DFT results

When BiIn₄ in P-3m1, #164 is calculated with OFR2, the formation energy is 0.0 eV per atom.